Simulation summary

Compound  Space group  Theory  Average DOS within approximately ±0.4 eV of the Fermi level [states/eV per atom]  Isotropic shear modulus μ (Hill approximation) [GPa]  Isotropic Young's modulus in the Voigt–Reuss–Hill (VRH) scheme [GPa]  C11 [GPa]  C12 [GPa]  C13 [GPa]
Hf$_3$Zr$_2$VN$_6$  No. 156  DFT (PBEsol)  0.406  146.8  373.8  503.5  158.2  148.1